Calculated properties

formula & space group & functional & result \\
\hline
Ba4Mg3Zn & P4/mmm & DFT-r2SCAN & Bader volume averaged over Ba sites 35.3 Å^3; Bader volume averaged over Mg sites 45.7 Å^3; Bader volume averaged over Zn sites 40.2 Å^3 \\
BaLu2O4 & Pnma & DFT-r2SCAN & Bader volume averaged over Ba sites 21.7 Å^3; Bader volume averaged over Lu sites 12.0 Å^3; Bader volume averaged over O sites 14.5 Å^3 \\
AuBiAs$_2$ & C2/m & DFT-r2SCAN & Bader volume averaged over Au sites 24.1 Å^3; Bader volume averaged over Bi sites 26.3 Å^3; Bader volume averaged over As sites 23.0 Å^3 \\
LaHfSbO6 & P-31c & DFT-r2SCAN & Bader volume averaged over La sites 19.5 Å^3; Bader volume averaged over Hf sites 10.0 Å^3; Bader volume averaged over Sb sites 8.9 Å^3; Bader volume averaged over O sites 15.2 Å^3 \\
Nb$_4$SiC$_2$ & Cmcm & DFT-r2SCAN & Bader volume averaged over Nb sites 13.4 Å^3; Bader volume averaged over Si sites 18.6 Å^3; Bader volume averaged over C sites 11.6 Å^3 \\
NiZr$_2$N$_2$ & I4/mmm & DFT-r2SCAN & Bader volume averaged over Ni sites 14.5 Å^3; Bader volume averaged over Zr sites 11.7 Å^3; Bader volume averaged over N sites 11.3 Å^3 \\
Cs$_3$Zn$_2$PaO$_6$ & P$\bar{3}$m1 & DFT-r2SCAN & Bader volume averaged over Cs sites 36.3 Å^3; Bader volume averaged over Zn sites 14.9 Å^3; Bader volume averaged over Pa sites 15.8 Å^3; Bader volume averaged over O sites 16.9 Å^3 \\
La$_3$Au$_2$As$_4$ & C2/m & r²SCAN+rVV10 & Bader volume averaged over La sites 22.1 Å^3; Bader volume averaged over Au sites 23.8 Å^3; Bader volume averaged over As sites 26.9 Å^3 \\
Mg$_2$Ti$_3$O$_8$ & C2/m & DFT-r2SCAN & Bader volume averaged over Mg sites 5.2 Å^3; Bader volume averaged over Ti sites 6.7 Å^3; Bader volume averaged over O sites 13.8 Å^3 \\
Pd$_4$CuAg & P4/mmm & DFT-r2SCAN & Bader volume averaged over Pd sites 15.5 Å^3; Bader volume averaged over Cu sites 10.9 Å^3; Bader volume averaged over Ag sites 15.4 Å^3 \\
Ag$_6$MnSe$_4$ & I$\bar{4}$2m & DFT-r2SCAN & Bader volume averaged over Ag sites 19.3 Å^3; Bader volume averaged over Mn sites 13.3 Å^3; Bader volume averaged over Se sites 25.9 Å^3 \\
Ba2YS3 & P-3m1 & r²SCAN+rVV10 & Bader volume averaged over Ba sites 26.8 Å^3; Bader volume averaged over Y sites 16.2 Å^3; Bader volume averaged over S sites 32.1 Å^3 \\